crystal & space group & method & yttrium electric field gradient (V$_{zz}$) [×10²¹ V/m²] & Y-site field-gradient asymmetry parameter & scandium electric field gradient (V$_{zz}$) [×10²¹ V/m²] \\
\hline
tetragonal In$_3$Sc$_2$Y & P4/mmm & r2SCAN meta-GGA & -0.57 & 0.00 & 0.02 \\